GGA-PBE run on GaP₃O₉ (space group #9) (remark: doubtful) finished: directionally averaged hole effective mass (harmonic mean) = 3.727 m_e
r²SCAN+D3(BJ) run on GaTeCl (space group Pnnm), sheet, 2 layers finished: directionally averaged hole effective mass (harmonic mean) = 0.323 m_e
PBE+rVV10L run on CdYRbAs₂ (space group #36) finished: directionally averaged hole effective mass (harmonic mean) = 0.433 m_e
DFT-LDA run on Ge3SnSi2N8 (space group Pm) (remark: doubtful) finished: directionally averaged hole effective mass (harmonic mean) = 1.442 m_e
PBE+D3(BJ) run on GaTe (space group #160), freestanding sheet, 1-layer slab finished: directionally averaged hole effective mass (harmonic mean) = 2.168 m_e
BLYP+D3 run on Cd₁₂S₁₀TeSe (space group #1) finished: directionally averaged hole effective mass (harmonic mean) = 0.350 m_e, excess enthalpy over a mechanical mixture of Cm Cd₆S₅Se and Cm Cd₆S₅Te = -0.064 meV/atom
r²SCAN+D3(BJ) run on PAsO₄ (space group #62) (remark: doubtful) finished: directionally averaged hole effective mass (harmonic mean) = 3.444 m_e
GGA-PBEsol run on InAl₃Hg₂Te₈ (space group #5) finished: directionally averaged hole effective mass (harmonic mean) = 0.207 m_e, excess enthalpy over a mechanical mixture of I4̄ HgAl₂Te₄ and I4̄ HgIn₂Te₄ = 2.933 meV/atom
PBE+D3 run on Bi₂Sb₂Se₃STe₂ (space group #6), freestanding sheet, 1-layer slab (remark: doubtful) finished: directionally averaged hole effective mass (harmonic mean) = 0.653 m_e
GGA-PBE run on Al₂CS (space group #156) (remark: doubtful) finished: directionally averaged hole effective mass (harmonic mean) = 0.531 m_e
r²SCAN run on ScAlNb2O8 (space group C222) (remark: doubtful) finished: directionally averaged hole effective mass (harmonic mean) = 3.398 m_e
r²SCAN+D3(BJ) run on TiZrHf₂N₄Br₄ (space group #42), freestanding sheet, 2-layer-thick film finished: directionally averaged hole effective mass (harmonic mean) = 0.395 m_e